- rhombohedral chromium tribromide: HSE06+D3 (remark: D3 may have made this false) highest phonon at Γ with LO-TO splitting 328 cm⁻¹